With r²SCAN, we obtain for Zn2Hg4Se3S3 in P1 (on the lattice of Cd2Hg4Se3S3) a lowest optical-branch frequency at the BZ center (negative for an imaginary mode) of 25.37 1/cm.

Calculations on BaCa2Zn3O3S3 in R3 with PBEsol yield a mean electronic dielectric constant ε∞ of 5.109, a static refractive index n(0) averaged over directions of 2.260 and an optical anisotropy Δn (ne − no) of -0.216.

With MACE-MPA-0 (machine-learned potential), we obtain for SmLa2O4Br in P4/mmm an elastic stiffness constant C44 of 2.59 GPa and a Poisson's ratio (Hill) of 0.346.

With HSE06, we obtain for BeZn4S3Te2 in R3m a computed E_gap of 1.43 eV.

Calculations on Y2LaNi in P4mm with r²SCAN yield a ΔEf of -0.08 eV atom⁻¹.

Calculations on WRhAl in P3112, trigonal with HSE06 yield a cell volume per atom of 14.5 Å3/atom.

Calculations on TiW2NbC2 in Pm, monoclinic with MACE-MPA-0 (machine-learned potential) (remark: without LO-TO splitting) yield a highest phonon wavenumber at q = 0 (without LO–TO splitting) of 588 1/cm.

With r²SCAN, we obtain for Hg2Zn3S2Te3 in Imm2, orthorhombic (uniaxial strain ε = +2% along [100]) a distance from tellurium to the furthest atom in its first coordination sphere of 2.803 Å and an average Poisson strain of -0.630 %.